Simulation summary

1. α-Al2O3 (R-3c), Rh on Al's site, charge -2, spin 1, about C3 symmetry, nucleus: Al with 6 O at 1.78 to 2.00 Å, 3.59 Å from the atom with the most spin, mean of 3 alike: r²SCAN on HSE06 geometries (remark: the isotropic part lacks core polarization) isotropic hyperfine parameter a for ²⁷Al 1.46 MHz, axial part b of the aluminum-27 hyperfine interaction (A∥ = A_iso + 2b) 0.40 MHz
2. baddeleyite-type hafnium dioxide, Y_Hf-Sn_Hf, charge 0, spin 1/2, about C1 symmetry, nucleus: Sn with 6 O at 2.00 to 2.13 Å, part of the defect, 2.71 Å from the atom with the most spin: HSE06 hybrid DFT (remark: the isotropic part lacks core polarization) tin-119 hyperfine tensor eigenvalue with the smallest absolute value 91.6 MHz, intermediate-magnitude principal component of the tin-119 hyperfine interaction 93.9 MHz, principal ¹¹⁹Sn hyperfine coupling constant of largest magnitude 111 MHz
3. the reaction CH3CH2I* → C2H5* + I* on Rh(111) precovered with 1.9 (Cp) per nm², 1.57 nm² cell: r²SCAN+rVV10//rev-vdW-DF2 (remark: not checked against measurements; the slab's lower magnetic state isn't used) ΔE of reaction with adsorbates at infinite separation -1.49 eV
4. amorphous 3:2:1 indium-gallium-zinc oxide, O atom (bonded to 1 In and 2 Ga; 3.68 Å from the defect) at an O vacancy (charge 0; the missing O was bonded to 1 In and 2 Ga; nearest metals In at 1.7 Å, Ga at 1.8 Å, Ga at 2.6 Å, Ga at 3.1 Å and In at 3.8 Å): r2SCAN meta-GGA (remark: such values missed their lab check; a learned potential made the glass) ¹⁷O QCC (C_Q) 5.16 MHz, quadrupolar asymmetry parameter ηQ 0.31
5. Zr substituting for Ni at the Σ5 (310)[001] symmetric tilt grain boundary in CsCl-type NiAl, one Zr atom per 0.52 nm² of boundary, pulled along its normal at 0 K with the lateral lattice held, 112-site bicrystal 5.7 Å across at its narrowest with boundaries 13 Å apart: GGA-PBEsol (remark: not checked against measurements; usually a few % past an instability) peak normal stress σ_max in an ab initio tensile test 18.6 GPa
6. amorphous ternary oxide containing indium and gallium in a mole ratio of 3 to 1, O atom (neighbours In at 2.02 Å (which has 4 O), In at 2.10 Å (5 O), In at 2.12 Å (6 O); 3.16 Å from the defect) at an O vacancy (charge +2; the missing O was bonded to 2 In and 1 Ga; nearest metals Ga at 2.1 Å, In at 2.5 Å, In at 2.7 Å, In at 3.1 Å and In at 3.2 Å): LAK ΔSCF on r²SCAN geometries (remark: not checked against measurements; a learned potential made the glass; without the cell's charged background, about 0.2 eV higher per unit of positive charge) O 1s core-level binding energy shift relative to the O average in the defect-free film -0.38 eV
7. CO* → C* + O* on F-precovered Mo(110) (10.7 F atoms/nm²), 1.12 nm² cell: r²SCAN+rVV10//rev-vdW-DF2 (remark: the same calculation in rev-vdW-DF2 missed its lab check on clean surfaces' barriers; the layer has a lower arrangement that the search missed) activation barrier for the back reaction starting from separately adsorbed products 3.11 eV, change in apparent activation energy relative to the clean surface, both measured from the gas phase 0.62 eV
8. reactant complex of the gas-phase protolysis NiH(tmeda)Cl + H2 → NiH2(tmeda) + HCl, triplet; tmeda: tetramethylethylenediamine: ωB97X-D3(BJ) (remark: a ground state's spin is unsure) molar entropy at 298 K and 1 bar referenced to the isolated reactants -83.9 J/(mol K)